Calculated properties

r2SCAN meta-GGA predicts that an Y-on-B substitution in cubic boron monoarsenide (charge +2, Y relaxed off the site) (remark: rough, as its electronic state depends on the k-points) has a displacement of Y from the lattice site of 0.97 Å.